{"formula": "[Zr(C₆H₅O)(OH)(H₂O)₆]²⁺ in aqueous solution", "case": "dodecahedral, singlet, ligand bound by 1 phenolic O; ligand, in any protonation state: phenolate", "xc": "ωB97M-V/SMD//B3LYP-D4 with no outer waters", "intrinsic atomic orbital partial charge on zirconium [e]": 1.76, "intrinsic atomic orbital charge on the phenolate ligand [e]": -0.47, "IAO group charge averaged over the water ligands [e]": 0.19, "IAO charge on the hydroxide ligand [e]": -0.43, "q_IAO(most positive H) [e]": 0.444}